La2S2HF (space group P-6m2)
functional: GGA-PBEsol
elastic constant C33: 120.0 GPa
elastic constant C44: 53.00 GPa
highest zone-centre vibration of the computed cell: 1013 cm⁻¹
Poisson's ratio (Hill average): 0.261
longitudinal speed of sound in a polycrystal: 5.389 km/s
transverse speed of sound in a polycrystal: 3.064 km/s

ScZrN (space group P6̄m2, no. 187)
functional: HSE
elastic constant C33: 234.3 GPa
elastic constant C44: 41.38 GPa
Poisson's ratio (Hill average): 0.255
longitudinal speed of sound in a polycrystal: 6.613 km/s
transverse speed of sound in a polycrystal: 3.792 km/s
elastic Debye temperature: 499.8 K

ScCuIn (space group P6₃/mmc, no. 194)
functional: GGA-PBEsol
elastic constant C33: 102.7 GPa
elastic constant C44: 49.44 GPa
Drude plasma energy (mean over directions): 5.321 eV
Drude plasma energy (in the basal plane): 4.366 eV
Drude plasma energy (along c): 6.841 eV
resistivity times mean free path, ρλ (mean over directions): 9.626 10⁻¹⁶ Ω m²

scheelite scandium orthovanadate
functional: GGA-PBEsol
elastic constant C33: 235.3 GPa
elastic constant C44: 44.49 GPa
Poisson's ratio (Hill average): 0.395
longitudinal speed of sound in a polycrystal: 7.223 km/s
transverse speed of sound in a polycrystal: 3.007 km/s
elastic Debye temperature: 465.2 K

ZrVAg (space group P4/nmm, no. 129)
functional: GGA-PBEsol
elastic constant C33: 158.6 GPa
elastic constant C44: 30.43 GPa
Drude plasma energy (mean over directions): 4.156 eV
Drude plasma energy (in the basal plane): 4.514 eV
Drude plasma energy (along c): 3.329 eV
resistivity times mean free path, ρλ (mean over directions): 11.68 10⁻¹⁶ Ω m²

Co₂TaSi₂ (space group I4/mmm, no. 139)
functional: GGA-PBEsol
elastic constant C33: 399.5 GPa
elastic constant C44: 109.0 GPa
Poisson's ratio (Hill average): 0.284
longitudinal speed of sound in a polycrystal: 6.398 km/s
transverse speed of sound in a polycrystal: 3.513 km/s
elastic Debye temperature: 503.9 K

magnesium thioindate (MgIn₂S₄) (space group P4̄2m, no. 111)
functional: GGA-PBEsol
elastic constant C33: 44.21 GPa
elastic constant C44: 24.71 GPa
Poisson's ratio (Hill average): 0.286
longitudinal speed of sound in a polycrystal: 4.026 km/s
transverse speed of sound in a polycrystal: 2.202 km/s
elastic Debye temperature: 251.3 K

Ti₃VC₃N (space group R3m, no. 160)
functional: GGA-PBEsol
elastic constant C33: 538.6 GPa
elastic constant C44: 225.3 GPa
Poisson's ratio (Hill average): 0.209
longitudinal speed of sound in a polycrystal: 10.29 km/s
transverse speed of sound in a polycrystal: 6.240 km/s
elastic Debye temperature: 971.7 K

SrAg2Al3 (space group P6/mmm)
functional: GGA-PBEsol
elastic constant C33: 162.6 GPa
elastic constant C44: 53.09 GPa
Drude plasma energy (mean over directions): 5.290 eV
Drude plasma energy (in the basal plane): 5.229 eV
Drude plasma energy (along c): 5.409 eV
resistivity times mean free path, ρλ (mean over directions): 15.88 10⁻¹⁶ Ω m²

La₃Zn₂ (space group I4/mmm, no. 139)
functional: r²SCAN
elastic constant C33: 37.74 GPa
elastic constant C44: 24.95 GPa
Drude plasma energy (mean over directions): 3.262 eV
Drude plasma energy (in the basal plane): 3.800 eV
Drude plasma energy (along c): 1.743 eV
resistivity times mean free path, ρλ (mean over directions): 21.04 10⁻¹⁶ Ω m²

Ba2In (space group I4/mcm)
functional: HSE
elastic constant C33: 32.67 GPa
elastic constant C44: 8.11 GPa
Poisson's ratio (Hill average): 0.276
longitudinal speed of sound in a polycrystal: 2.536 km/s
transverse speed of sound in a polycrystal: 1.411 km/s
elastic Debye temperature: 127.4 K

IrPtCu₆ (space group P4/mmm, no. 123)
functional: GGA-PBEsol
elastic constant C33: 248.6 GPa
elastic constant C44: 104.5 GPa
Poisson's ratio (Hill average): 0.363
longitudinal speed of sound in a polycrystal: 4.728 km/s
transverse speed of sound in a polycrystal: 2.194 km/s
elastic Debye temperature: 319.5 K

BaSrZn₂SiGe (space group P3m1, no. 156)
functional: GGA-PBEsol
elastic constant C33: 69.51 GPa
elastic constant C44: 34.08 GPa
Drude plasma energy (in the basal plane): 2.673 eV
Drude plasma energy (along c): 1.087 eV
resistivity times mean free path, ρλ (mean over directions): 45.62 10⁻¹⁶ Ω m²
resistivity times mean free path, ρλ (in the basal plane): 34.23 10⁻¹⁶ Ω m²

LaZr₅Al₄ (space group P4/mmm, no. 123)
functional: GGA-PBEsol
elastic constant C33: 130.2 GPa
elastic constant C44: 58.92 GPa
Poisson's ratio (Hill average): 0.295
longitudinal speed of sound in a polycrystal: 5.118 km/s
transverse speed of sound in a polycrystal: 2.758 km/s
elastic Debye temperature: 336.6 K

La₃NiAl₅ (space group P6̄2m, no. 189)
functional: HSE
elastic constant C33: 107.1 GPa
elastic constant C44: 68.45 GPa
Poisson's ratio (Hill average): 0.239
longitudinal speed of sound in a polycrystal: 5.051 km/s
transverse speed of sound in a polycrystal: 2.959 km/s
elastic Debye temperature: 343.9 K

CsK₄CuO₂Se (space group P4/mmm, no. 123)
functional: GGA-PBEsol
elastic constant C33: 62.36 GPa
elastic constant C44: 6.30 GPa
Poisson's ratio (Hill average): 0.308
longitudinal speed of sound in a polycrystal: 3.674 km/s
transverse speed of sound in a polycrystal: 1.935 km/s
elastic Debye temperature: 211.1 K

Au₂InSnSb₂ (space group R3m, no. 160)
functional: GGA-PBEsol
elastic constant C33: 83.96 GPa
elastic constant C44: 11.82 GPa
Poisson's ratio (Hill average): 0.456
longitudinal speed of sound in a polycrystal: 3.038 km/s
transverse speed of sound in a polycrystal: 0.864 km/s
elastic Debye temperature: 100.4 K

Ge₃Bi₂SeTe₅ (space group R3m, no. 160)
functional: rVV10
elastic constant C33: 39.43 GPa
elastic constant C44: 23.94 GPa
Poisson's ratio (Hill average): 0.264

Ta2TiSi3C6 (space group P3m1)
functional: HSE
elastic constant C33: 382.1 GPa
elastic constant C44: 54.12 GPa
Poisson's ratio (Hill average): 0.314
longitudinal speed of sound in a polycrystal: 7.129 km/s
transverse speed of sound in a polycrystal: 3.710 km/s
elastic Debye temperature: 540.0 K

LuZr₃Al₈ (space group P3m1, no. 156)
functional: GGA-PBEsol
elastic constant C33: 208.7 GPa
elastic constant C44: 84.03 GPa
Poisson's ratio (Hill average): 0.188
longitudinal speed of sound in a polycrystal: 6.619 km/s
transverse speed of sound in a polycrystal: 4.105 km/s
elastic Debye temperature: 517.4 K

CsNa₂CuO₂ (space group I4/mmm, no. 139)
functional: GGA-PBEsol
elastic constant C33: 54.53 GPa
elastic constant C44: 2.20 GPa
Poisson's ratio (Hill average): 0.398

YNiRh (space group P6̄m2, no. 187)
functional: BEEF-vdW
elastic constant C33: 126.8 GPa
elastic constant C44: 39.54 GPa
Poisson's ratio (Hill average): 0.336
longitudinal speed of sound in a polycrystal: 4.682 km/s
transverse speed of sound in a polycrystal: 2.325 km/s
elastic Debye temperature: 292.9 K

Sc2RuPd (space group P4/mmm)
functional: HSE
elastic constant C33: 230.9 GPa
elastic constant C44: 54.03 GPa
Poisson's ratio (Hill average): 0.292
longitudinal speed of sound in a polycrystal: 5.537 km/s
transverse speed of sound in a polycrystal: 3.001 km/s
elastic Debye temperature: 387.7 K

Li₂RhO₂F (space group P3̄m1, no. 164)
functional: SOGGA11
elastic constant C33: 169.7 GPa
elastic constant C44: 44.63 GPa
Poisson's ratio (Hill average): 0.309
longitudinal speed of sound in a polycrystal: 5.871 km/s
transverse speed of sound in a polycrystal: 3.084 km/s
elastic Debye temperature: 498.5 K

SnSi₅C₄Ge₂ (space group P3m1, no. 156)
functional: GGA-PBEsol
elastic constant C33: 289.4 GPa
elastic constant C44: 12.77 GPa
Poisson's ratio (Hill average): 0.374
Vickers hardness (empirical estimate): 5.368 GPa

Mg₃Y₂La (space group P4/mmm, no. 123)
functional: GGA-PBEsol
elastic constant C33: 51.52 GPa
elastic constant C44: 39.87 GPa
Poisson's ratio (Hill average): 0.277

W₂Nb₄C₅Si (space group P3m1, no. 156)
functional: GGA-PBEsol
elastic constant C33: 624.0 GPa
elastic constant C44: 121.4 GPa
Poisson's ratio (Hill average): 0.289
longitudinal speed of sound in a polycrystal: 6.972 km/s
transverse speed of sound in a polycrystal: 3.800 km/s
elastic Debye temperature: 555.9 K

SrMgGa₃ (space group I4̄m2, no. 119)
functional: HSE
elastic constant C33: 107.7 GPa
elastic constant C44: 46.32 GPa
Poisson's ratio (Hill average): 0.184
longitudinal speed of sound in a polycrystal: 4.611 km/s
transverse speed of sound in a polycrystal: 2.870 km/s
elastic Debye temperature: 334.6 K

Sc2PBi (space group P63/mmc)
functional: HISS
elastic constant C33: 151.8 GPa
elastic constant C44: 71.09 GPa
Poisson's ratio (Hill average): 0.242

Ca₃CuAg₂ (space group P4/mmm, no. 123)
functional: GGA-PBEsol
elastic constant C33: 55.08 GPa
elastic constant C44: 22.81 GPa
Drude plasma energy (mean over directions): 6.128 eV
Drude plasma energy (in the basal plane): 6.086 eV
Drude plasma energy (along c): 6.212 eV
resistivity times mean free path, ρλ (mean over directions): 9.609 10⁻¹⁶ Ω m²

KAlSi (space group P6̄m2, no. 187)
functional: GGA-PBEsol
elastic constant C33: 43.14 GPa
elastic constant C44: 11.78 GPa
Poisson's ratio (Hill average): 0.223
longitudinal speed of sound in a polycrystal: 5.919 km/s
transverse speed of sound in a polycrystal: 3.535 km/s
elastic Debye temperature: 384.5 K

Mg₂Zn₃S₄Se (space group I4̄m2, no. 119)
functional: HSE
elastic constant C33: 89.93 GPa
elastic constant C44: 33.82 GPa
Poisson's ratio (Hill average): 0.323
longitudinal speed of sound in a polycrystal: 5.388 km/s
transverse speed of sound in a polycrystal: 2.753 km/s
elastic Debye temperature: 329.4 K